First-principles data

intermediate II of the aqueous-phase, NH3-assisted hydrolysis of Ge–Si in Ge(SiH3)2(OH)–SiH3 (SiGe cluster), 3 further explicit waters, etchant at 1 mol/L, associative path; at this point: with the bond broken and a new group on the center / ωB97M-V/SMD//B3LYP-D4 / intrinsic atomic orbital (IAO) charge on the Ge center 0.83 e / IAO charge on the leaving Si -0.28 e
the third transition state in the aqueous cleavage of the Ge-Ge bond of Ge(OGeH3)(GeH3)2-GeH3 (a cluster model of germanium under its native oxide) by water, 3 further explicit waters, in pure water, associative path; at this point: H transfer / ωB97M-V/SMD//B3LYP-D4 / intrinsic atomic orbital (IAO) charge on the Ge center 0.90 e / IAO charge on the leaving Ge -0.18 e
the second intermediate in the aqueous cleavage of the Ge-Ge bond of Ge(OGeH3)2(GeH3)-GeH3 (a cluster model of germanium under its native oxide) by HF, 3 further explicit waters, etchant at 1 mol/L, associative path; at this point: with the bond broken and a new group on the center / ωB97M-V/SMD//B3LYP-D4 / intrinsic atomic orbital (IAO) charge on the Ge center 1.37 e / IAO charge on the leaving Ge -0.33 e / bond order (Wiberg) of the new Ge–F linkage 0.59